First-principles data

YCu3Ga4 (No. 123) by r²SCAN -> optical absorption per unit volume of a small spherical particle in water between 400 and 700 nm 15 μm²/μm³, optical absorption per unit volume of a small spherical particle in water between 700 and 1350 nm 4.0 μm²/μm³
SrScO(BO3) (No. 62) by r²SCAN -> B/G 2.62, compressional wave velocity 6.81 km/s, transverse speed of sound 3.42 km/s, average speed of sound 3.84 km/s, Debye temperature T_D 492 K, lower limit of lattice thermal conductivity 1.4 W/m·K